Simulation summary

PET-OMat-S (machine-learned potential) run on Ni9PtFeMn [Amm2, No. 38], +1.5% uniaxial strain along [100] finished: strain energy = 1.118 meV atom⁻¹, uniaxial stress (tension positive) = 2.111 GPa
MACE-MPA-0 (machine-learned potential) run on Ga5NiLu3 [P-62m, No. 189], +1% uniaxial strain along [0001], other dimensions held finished: strain energy = 0.893 meV atom⁻¹, uniaxial stress (tension positive) = 1.544 GPa